Simulation summary

When a Zn atom (bonded to 5 O; 3.70 Å from the defect) at interstitial H (charge +1; as a hydroxyl; nearest metals Zn at 2.2 Å, In at 2.5 Å, In at 2.6 Å, Ga at 2.6 Å and In at 2.7 Å) in non-crystalline InGaZnO4 is calculated with r2SCAN (remark: such values missed their lab check; a learned potential made the glass), the C_Q(⁶⁷Zn) is -15.5 MHz and the asymmetry parameter of the nuclear quadrupole interaction is 0.46.